First-principles data

CsCeCuS$_3$ in Cmcm, #63; Boltzmann equation in r2SCAN+rVV10; off-diagonal share of the phonon thermal conductivity at room temperature (r2SCAN including dispersion interactions) 5.35 %; κ$_L$,max/κ$_L$,min at room temperature (r2SCAN, BTE) 2.96; worst-direction phonon thermal conductivity k$_{ph}$ at room temperature (Boltzmann transport, r2SCAN) 1.10 W/(m K); mode-averaged phonon linewidth normalized by frequency at room temperature in r2SCAN with van der Waals corrections 2.4 %; BTE-calculated mean phonon thermal conductivity κ$_{ph}$ at room temperature using the r²SCAN functional 2.30 W/(m K)
AgCuIn$_2$Te$_2$Se$_2$ in C2, #5; Boltzmann equation in r2SCAN+rVV10; off-diagonal share of the phonon thermal conductivity at room temperature (r2SCAN including dispersion interactions) 4.54 %; κ$_L$,max/κ$_L$,min at room temperature (r2SCAN, BTE) 1.28; worst-direction phonon thermal conductivity k$_{ph}$ at room temperature (Boltzmann transport, r2SCAN) 1.82 W/(m K); mode-averaged phonon linewidth normalized by frequency at room temperature in r2SCAN with van der Waals corrections 3.5 %; BTE-calculated mean phonon thermal conductivity κ$_{ph}$ at room temperature using the r²SCAN functional 2.08 W/(m K)
BaLaSmCuO$_5$ in Cmmm, #65; Boltzmann equation in r2SCAN+rVV10; off-diagonal share of the phonon thermal conductivity at room temperature (r2SCAN including dispersion interactions) 13.1 %; mode-averaged phonon linewidth normalized by frequency at room temperature in r2SCAN with van der Waals corrections 2.6 %
Ba$_2$GaGeN in P2$_1$/m, #11; Boltzmann equation in r2SCAN+rVV10; off-diagonal share of the phonon thermal conductivity at room temperature (r2SCAN including dispersion interactions) 3.84 %; κ$_L$,max/κ$_L$,min at room temperature (r2SCAN, BTE) 1.99; worst-direction phonon thermal conductivity k$_{ph}$ at room temperature (Boltzmann transport, r2SCAN) 1.94 W/(m K); mode-averaged phonon linewidth normalized by frequency at room temperature in r2SCAN with van der Waals corrections 2.1 %; BTE-calculated mean phonon thermal conductivity κ$_{ph}$ at room temperature using the r²SCAN functional 2.79 W/(m K)
Ba$_2$Ag$_2$Te$_3$ in C2/m, #12; Boltzmann equation in r2SCAN+rVV10; off-diagonal share of the phonon thermal conductivity at room temperature (r2SCAN including dispersion interactions) 30.34 %; κ$_L$,max/κ$_L$,min at room temperature (r2SCAN, BTE) 1.26; worst-direction phonon thermal conductivity k$_{ph}$ at room temperature (Boltzmann transport, r2SCAN) 0.45 W/(m K); mode-averaged phonon linewidth normalized by frequency at room temperature in r2SCAN with van der Waals corrections 7.8 %; BTE-calculated mean phonon thermal conductivity κ$_{ph}$ at room temperature using the r²SCAN functional 0.51 W/(m K)
Cu$_2$HgSiTe$_3$Se in Cm, #8; Boltzmann equation in r2SCAN+rVV10; off-diagonal share of the phonon thermal conductivity at room temperature (r2SCAN including dispersion interactions) 4.54 %; κ$_L$,max/κ$_L$,min at room temperature (r2SCAN, BTE) 1.21; worst-direction phonon thermal conductivity k$_{ph}$ at room temperature (Boltzmann transport, r2SCAN) 1.64 W/(m K); mode-averaged phonon linewidth normalized by frequency at room temperature in r2SCAN with van der Waals corrections 3.1 %; BTE-calculated mean phonon thermal conductivity κ$_{ph}$ at room temperature using the r²SCAN functional 1.86 W/(m K)
HgCdTe$_2$ in R3m, #160; Boltzmann equation in r2SCAN+rVV10; off-diagonal share of the phonon thermal conductivity at room temperature (r2SCAN including dispersion interactions) 6.80 %; κ$_L$,max/κ$_L$,min at room temperature (r2SCAN, BTE) 1.21; worst-direction phonon thermal conductivity k$_{ph}$ at room temperature (Boltzmann transport, r2SCAN) 0.94 W/(m K); mode-averaged phonon linewidth normalized by frequency at room temperature in r2SCAN with van der Waals corrections 5.6 %; BTE-calculated mean phonon thermal conductivity κ$_{ph}$ at room temperature using the r²SCAN functional 1.08 W/(m K)
AgIn$_2$AsS$_2$ in I$\bar{4}$m2, #119; Boltzmann equation in r2SCAN+rVV10; off-diagonal share of the phonon thermal conductivity at room temperature (r2SCAN including dispersion interactions) 6.58 %; κ$_L$,max/κ$_L$,min at room temperature (r2SCAN, BTE) 2.70; worst-direction phonon thermal conductivity k$_{ph}$ at room temperature (Boltzmann transport, r2SCAN) 0.67 W/(m K); mode-averaged phonon linewidth normalized by frequency at room temperature in r2SCAN with van der Waals corrections 3.2 %; BTE-calculated mean phonon thermal conductivity κ$_{ph}$ at room temperature using the r²SCAN functional 1.42 W/(m K)
CuHg$_2$GaTe$_4$ in I$\bar{4}$2m, #121; Boltzmann equation in r2SCAN+rVV10; off-diagonal share of the phonon thermal conductivity at room temperature (r2SCAN including dispersion interactions) 6.18 %; mode-averaged phonon linewidth normalized by frequency at room temperature in r2SCAN with van der Waals corrections 4.0 %
Ba$_3$ThSe$_7$ in Imm2, #44; Boltzmann equation in r2SCAN+rVV10; off-diagonal share of the phonon thermal conductivity at room temperature (r2SCAN including dispersion interactions) 8.38 %; κ$_L$,max/κ$_L$,min at room temperature (r2SCAN, BTE) 1.34; worst-direction phonon thermal conductivity k$_{ph}$ at room temperature (Boltzmann transport, r2SCAN) 1.32 W/(m K); mode-averaged phonon linewidth normalized by frequency at room temperature in r2SCAN with van der Waals corrections 1.9 %; BTE-calculated mean phonon thermal conductivity κ$_{ph}$ at room temperature using the r²SCAN functional 1.50 W/(m K)
RbGe$_3$As$_3$ in Pnma, #62; Boltzmann equation in r2SCAN+rVV10; off-diagonal share of the phonon thermal conductivity at room temperature (r2SCAN including dispersion interactions) 3.58 %; κ$_L$,max/κ$_L$,min at room temperature (r2SCAN, BTE) 13.17; worst-direction phonon thermal conductivity k$_{ph}$ at room temperature (Boltzmann transport, r2SCAN) 0.43 W/(m K); mode-averaged phonon linewidth normalized by frequency at room temperature in r2SCAN with van der Waals corrections 1.0 %; BTE-calculated mean phonon thermal conductivity κ$_{ph}$ at room temperature using the r²SCAN functional 2.44 W/(m K)
chalcopyrite magnesium silicon arsenide; Boltzmann equation in r2SCAN+rVV10; off-diagonal share of the phonon thermal conductivity at room temperature (r2SCAN including dispersion interactions) 0.67 %; κ$_L$,max/κ$_L$,min at room temperature (r2SCAN, BTE) 1.01; worst-direction phonon thermal conductivity k$_{ph}$ at room temperature (Boltzmann transport, r2SCAN) 19.67 W/(m K); mode-averaged phonon linewidth normalized by frequency at room temperature in r2SCAN with van der Waals corrections 0.5 %; BTE-calculated mean phonon thermal conductivity κ$_{ph}$ at room temperature using the r²SCAN functional 19.72 W/(m K)